First-principles data

According to transition-state theory on rev-vdW-DF2//r2SCAN+rVV10, the reaction Sb(CH3)3(g) → Sb(CH3)2* + CH3* (dissociative adsorption) at the two atoms of one dimer (bare Ge and bare Ge) on Ge(001)-(2×1):H surface, apart from the reacting sites (slab model with a 2.56 nm² lateral cell) (remark: r2SCAN+rVV10 missed its lab check on barriers; one fragment hasn't reached its own site) has a log10 of the rate of crossing the barrier in s⁻¹ (from the gas at 1 Torr, per free site, 300 °C) of -2.2, a log10 of the rate of crossing the barrier in s⁻¹ (from the gas at 1 Torr, per free site, 400 °C) of -1.7, a log10 of the rate of crossing the barrier in s⁻¹ (from the gas at 1 Torr, per free site, 500 °C) of -1.4, a log10 of the rate constant of crossing the barrier in s⁻¹ (from the adsorbed state, 300 °C) of -0.1, a log10 of the rate constant of crossing the barrier in s⁻¹ (from the adsorbed state, 400 °C) of 1.8 and a log10 of the rate constant of crossing the barrier in s⁻¹ (from the adsorbed state, 500 °C) of 3.2.
At the transition-state theory on HSE06-D3(BJ)//r2SCAN+rVV10 level, the reaction N-H* + SiBr4 → N-SiBr3* + HBr (first ligand exchange) on β-Si$_3$N$_4$(0001) slab with 6.0 NH$_2$ and 6.0 NH surface sites per nm² (simulation box cross-sectional area: 1.50 nm2) (remark: r2SCAN+rVV10 missed its lab check on barriers) shows a log10 of the rate of crossing the barrier in s⁻¹ (from the gas at 1 Torr, per free site, 100 °C) of 2.9, a log10 of the rate of crossing the barrier in s⁻¹ (from the gas at 1 Torr, per free site, 200 °C) of 2.3, a log10 of the rate of crossing the barrier in s⁻¹ (from the gas at 1 Torr, per free site, 300 °C) of 1.9, a log10 of the rate of crossing the barrier in s⁻¹ (from the gas at 1 Torr, per free site, 400 °C) of 1.7, a log10 of the rate constant of crossing the barrier in s⁻¹ (from the adsorbed state, 100 °C) of 7.8 and a log10 of the rate constant of crossing the barrier in s⁻¹ (from the adsorbed state, 200 °C) of 8.7.
According to transition-state theory on ωB97M-V//r2SCAN+rVV10, the ligand transfer F* + Htfac → tfac* + HF (tfac = trifluoroacetylacetonate), which hands tfac to a top Si atom (originally bonded to 3 O and 1 F) on alpha-cristobalite SiO$_2$ (101) surface bearing 4.9 F per square nanometre (periodic surface cell, 1.63 nm² in area) (remark: r2SCAN+rVV10 missed its lab check on barriers; the products lie above the transition state) has a log10 of the rate of crossing the barrier in s⁻¹ (from the gas at 1 Torr, per free site, 150 °C) of -8.7, a log10 of the rate of crossing the barrier in s⁻¹ (from the gas at 1 Torr, per free site, 250 °C) of -7.1, a log10 of the rate of crossing the barrier in s⁻¹ (from the gas at 1 Torr, per free site, 350 °C) of -6.1, a log10 of the rate constant of crossing the barrier in s⁻¹ (from the adsorbed state, 150 °C) of -2.5, a log10 of the rate constant of crossing the barrier in s⁻¹ (from the adsorbed state, 250 °C) of 0.2 and a log10 of the rate constant of crossing the barrier in s⁻¹ (from the adsorbed state, 350 °C) of 2.0.
According to transition-state theory on RPBE//r2SCAN+rVV10, the reaction SiH4(g) → SiH3* + H* (dissociative adsorption) at two top atoms that face each other across a trough (bare Si and bare Si) on otherwise H-covered Si(110) (1.25 nm² cell) (remark: r2SCAN+rVV10 missed its lab check on barriers; a barrierless path may exist) has a log10 of the rate of crossing the barrier in s⁻¹ (from the gas at 1 Torr, per free site, 400 °C) of 0.7, a log10 of the rate of crossing the barrier in s⁻¹ (from the gas at 1 Torr, per free site, 600 °C) of 1.5, a log10 of the rate of crossing the barrier in s⁻¹ (from the gas at 1 Torr, per free site, 800 °C) of 2.0 and a log10 of the rate of crossing the barrier in s⁻¹ (from the gas at 1 Torr, per free site, 1000 °C) of 2.4.